Simulation summary

crystal, symmetry, theory, Bader volume averaged over Pd sites [Å3], Bader volume averaged over Pt sites [Å3], Bader volume averaged over Cu sites [Å3]
PdPtCu2, #123, r2SCAN, 15.0, 17.5, 10.5